According to DFT-r2SCAN, the (110) surface of La₂AsTe (P4/mmm) (thickness t = 15.6 Å) has a surface energy σ of 0.49 J m-2. According to MACE-MPA-0 (machine-learned potential), neutral antisite Sc on the Au sublattice (ScAu) (4-fold site) in Au₄ScMg₂Sr (R3̄m) (vs. pure elements, 32 atoms/cell) has a formation energy E_f of 2.17 eV. According to DFT-HSE06, CuNb₈ (Fmmm) has a near-Fermi-level density of states (DOS, window half-width ≈ 0.4 eV) of 0.854 states/eV per atom. According to DFT-PBEsol, Pd incorporated on the Cu sublattice (PdCu) in CuSrGe (P2₁3) (sublattice concentration 1/8) has a substitution energy of -0.97 eV. When Tb2O3 (cubic, Ia-3) is measured, the formation enthalpy is -1865.2 kJ/mol, or -3.8663 eV/atom (298 K). At the DFT-r2SCAN level, terbium sesquioxide (Tb₂O₃) (P3̄m1) shows a formation enthalpy of -3.80 eV atom⁻¹. At the r2SCAN-L level, a neutral vacant Ge site (VGe) in Al₆PdGe₂ (P31m) (vs. pure elements, 27 atoms/cell) (remark: doubtful: it includes the strain energy of another functional's geometry) shows a formation energy E_f of 0.26 eV. At the DFT-HSE06 level, the (101) surface of SnGa₆ (P4/nbm) (thickness t = 9.4 Å) shows an E_vac − E_F of 4.22 eV. At the r2SCAN+rVV10 level, neutral antisite W on the Se sublattice (WSe) (site 4 of 7) in MoW₃SSe₇ (Pm) (simulation box of 24 atoms) shows a mean outward displacement of first-shell atoms from the defect site of -0.058 Å and a largest displacement of a host atom of 0.102 Å. At the DFT-HSE06 level, Pb substituting for In in InGa2AlP4 (Pmm2) (1 in 4) shows a computed largest energy gap near the Fermi level of 1.031 eV and a computed energy gap between occupied and unoccupied states of 0.000 eV. According to DFT-PBEsol, the (010) surface of NbHf₃VC₅ (Imm2) (thickness t = 9.0 Å) has a near-Fermi-level density of states (DOS, window half-width ≈ 0.2 eV) of 0.234 states/eV per atom. At the DFT-r2SCAN level, Hf2Zr2SnS10 (C2/m) shows a hole effective mass (harmonic mean over directions) of 0.838 m_e. According to r2SCAN+SOC, Sr incorporated on the Mo sublattice (SrMo) in β-molybdenum digermanide (I4/mmm) (sublattice concentration 1/9) has a substitution energy of 3.20 eV. At the DFT-r2SCAN level, Fe incorporated on the Ru sublattice (FeRu) in NiCo₂Ru (P6̄m2) (sublattice concentration 1/9) shows an a-axis lattice constant of 2.552 Å, a length of lattice vector c of 8.176 Å, an average bond length at the dopant site (12 nearest neighbors) of 2.549 Å and an atomic volume change ΔΩ/Ω_0 of -0.729 %. At the TPSS level, SiGeC4N8 (P-43m) shows a formation enthalpy of 0.01 eV atom⁻¹. According to r2SCAN+SOC, HfTaNb2C4 (R3m) (remark: doubtful: it includes the strain energy of another functional's geometry) has a formation enthalpy of -0.83 eV atom⁻¹. At the BLYP level, Al incorporated on the Ge sublattice (AlGe) (site 2 of 2) in SnGe₃O₈ (C2) (sublattice concentration 1/6) shows a cell spin magnetic moment of 1.002 Bohr magnetons and a largest local spin magnetic moment μ_spin of 0.273 Bohr magnetons. At the r2SCAN+rVV10 level, IrFeV₄Ta₂ (Pm) shows a volume of 14.1 A^3/atom. According to BEEF-vdW, the (100) surface of Ga₄InSb₅ (Imm2) (thickness t = 8.8 Å) has an IP of 4.75 eV. At the DFT-PBEsol level, Ca incorporated on the Ba sublattice (CaBa) in Zn₂Ba (Imma) (sublattice concentration 1/8) shows a near-Fermi-level density of states (DOS, window half-width ≈ 0.4 eV) of 0.659 states/eV per atom. According to DFT-r2SCAN, Y₂Ba₂TeSe₃H₂ (Fmmm) has a hole effective mass (harmonic mean over directions) of 0.375 m_e and an energy of mixing ΔE_mix (reference states: BaYSe₂H and BaYTe₂H, both in space group P4/mmm) of 14.23 meV/atom. According to HISS, a neutral Br vacancy (next to 3 Ge) in a sheet of PbGe2Br6 (27-atom cell) has a computed largest energy gap near the Fermi level of 1.909 eV and a largest local spin magnetic moment μ_spin of 0.240 Bohr magnetons. According to DFT-PBEsol, the (001) surface of TeSe (P212121) (11.2 Å film) has an IP of 4.68 eV. At the DFT-HSE06 level, Mg4LaGa3 (P4/mmm) shows a near-Fermi-level density of states (DOS, window half-width ≈ 0.4 eV) of 0.279 states/eV per atom. At the DFT-PBEsol level, the (101) surface of Al₅Rh₄Ru (P4/mmm) (thickness t = 8.7 Å) shows an E_vac − E_F of 4.04 eV.